| Crystal | Space group | System | Theory | Remark | Result |
|---|---|---|---|---|---|
| beta-Si3N4 | - | substitutional aluminum on the silicon site, 1 in every 12 substituted | r²SCAN | - | length of lattice vector a 7.642 Å; cell parameter along the c axis 2.917 Å; ⟨dNN⟩ (dopant site, 4-fold coordination) 1.828 Å; atomic volume change ΔΩ/Ω0 1.643 % |
| W2Nb2S5TeSe2 | Pm | - | PBE+D3(BJ) | - | formation enthalpy -0.85 eV atom⁻¹ |
| marcasite-type NiAs2(100) surface | - | slab thickness = 4.7 Å | PBEsol | - | WF 4.88 eV |
| WSSe | P3m1 | sheet, 2 layers | HSE03 | - | conduction band minimum below the vacuum level 3.30 eV |
| Si7C | P-1 | substitutional nitrogen on the carbon site, 1 in every 4 substituted | r2SCAN+rVV10 | - | substitution energy -0.84 eV |
| Mg2Cd2HgTe5 | C2 | - | vdW-DF-cx | - | orientationally averaged effective hole mass (harmonic average) 0.242 m0 |
| SrPd2Ge2 | I4/mmm | Y substituting for Sr, 1 in 5 | SevenNet-0 (machine-learned potential) | - | substitution energy -0.34 eV |
| monoclinic NaOH | P21/m | (010) surface, 5.1 Å film | r²SCAN | doubtful: it includes the strain energy of another functional's geometry | surface energy σ 0.57 J/m2 |
| Al7Cu | Cmmm | neutral copper-on-aluminum antisite defect (next to 12 Al), 32-site supercell | PBE | - | average outward displacement of the defect's nearest neighbors -0.041 Å; largest host-atom relaxation distance 0.056 Å |
| MoWN2(11-20) surface | P3m1 | slab thickness = 8.7 Å | r2SCAN+rVV10 | - | WF 4.19 eV |
| PtK2F6 | P-3 | neutral hydrogen interstitial, 27-site supercell | PBEsol | - | largest host-atom relaxation distance 0.634 Å |
| TiSiGe | Fdd2 | - | r²SCAN | - | mean atomic volume 14.9 Å³ per atom |
| ZnCl2 | R-3m | sheet, 2 layers | HSE06@PBE | - | calculated electronic band gap 5.88 eV |
| YLaO3(11-20) surface | P3m1 | slab thickness = 7.6 Å | PBEsol | - | conduction band minimum below the vacuum level 1.29 eV |
| Pb2Al2ZrCa(100) surface | I4mm | slab thickness = 6.4 Å | LDA | doubtful | electronic density of states near the Fermi level (within about 0.2 eV) 0.661 states/eV per atom |
| NiPtGe2(100) surface | Pmn2_1 | slab thickness = 7.2 Å | PBE | - | WF 4.67 eV |
| Mo2SeTe3 | Pmn2_1 | - | vdW-DF-C09 | - | orientationally averaged effective hole mass (harmonic average) 1.376 m0 |
| Ge5Si3C2 | Cm | - | LDA | doubtful: it includes the strain energy of another functional's geometry | formation enthalpy 0.36 eV atom⁻¹ |
| CoAl | R-3m | neutral Al-on-Co antisite, 32-atom cell | PBEsol | doubtful | total spin moment per cell 7.149 μ_B |
| Mo2W2S7Se | Cm | - | rev-vdW-DF2 | - | calculated max. energy gap near EF 0.777 eV; calculated HOMO-LUMO energy gap ΔEHL 0.777 eV |
| MoW2NbSe8 | P3m1 | substitutional antimony on the tungsten site (site 2 of 2), 1 in every 8 substituted | PBE+D3(BJ) | - | substitution energy 4.28 eV |
| GeSb2Te4 | R3m | substitutional lead on the antimony site (site 2 of 2), 1 in every 8 substituted | r2SCAN+rVV10 | - | length of lattice vector a 4.244 Å; cell parameter along the c axis 41.91 Å; ⟨dNN⟩ (dopant site, 6-fold coordination) 3.153 Å; atomic volume change ΔΩ/Ω0 -0.400 % |
| BN | P-6m2 | two-dimensional crystal, 1-layer | vdW-DF-cx | - | electron effective mass 0.89 m0 |
| InAlCTe | R3m | (11-20) surface, 5.3 Å film | MACE-MPA-0 (machine-learned potential) | - | surface energy σ 0.56 J/m2 |
| WCr2Si6 | C222 | (001) surface, 12.8 Å film | r²SCAN | doubtful | WF 4.19 eV |
| MoZrN2(11-20) surface | P-6m2 | slab thickness = 4.4 Å | PBEsol | - | WF 3.67 eV |
| Co3Ti3Ge2Si | P-62m | - | MACE-MPA-0 (machine-learned potential) | - | B0 182 GPa |
| Al5P2As3 | R3m | - | HSE06 | - | calculated electronic band gap 2.01 eV |
| rock-salt CdO | - | substitutional chromium on the cadmium site, with 12.5% chromium | AM05 | doubtful: the moment doesn't fit the electron count, so bands are partly filled on this k-mesh | total spin moment per cell 3.583 μ_B; largest local spin magnetic moment μ_spin 3.024 μ_B |
| W3S4Se2 | Cm | two-dimensional crystal, 1-layer | PBE+D3(BJ) | - | cleavage energy 0.57 J/m2 |
| HfAl2CdO6(11-20) surface | P-3m1 | slab thickness = 6.8 Å | HSE06@PBE | - | conduction band minimum below the vacuum level 3.00 eV |
| Mo3WN4 | P-3m1 | substitutional titanium on the tungsten site, 1 in every 4 substituted | PBEsol | - | electronic density of states near the Fermi level (within about 0.4 eV) 0.398 states/eV per atom |